ZnSc2S4 (space group Fd-3m), (100) surface, ending in half a plane of Zn over Sc2S4, from the bulk band edges
functional: r2SCAN
ionization potential (IP): 6.16 eV

(11-20) Ge<sub>3</sub>(PO<sub>4</sub>)F<sub>3</sub> surface (space group R3, rhombohedral), F termination above Ge, from the bulk band edges
functional: r2SCAN
ionization potential (IP): 7.58 eV

(001) Na<sub>3</sub>CoO<sub>3</sub> surface (space group P-1, triclinic), Na termination above O, from the bulk band edges
functional: r2SCAN+U
ionization potential (IP): 4.57 eV

(10-1) BaP<sub>2</sub> surface (space group P2<sub>1</sub>/c, monoclinic), Ba termination above Ba and P, from the bulk band edges
functional: HSE06
ionization potential (IP): 3.36 eV